Computed values

1. BSCl in P21/m: rev-vdW-DF2 enthalpy of formation -0.78 eV per atom
2. Ta3S2 in I4/mmm: r²SCAN (remark: doubtful: it includes the strain energy of another functional's geometry) enthalpy of formation -0.74 eV per atom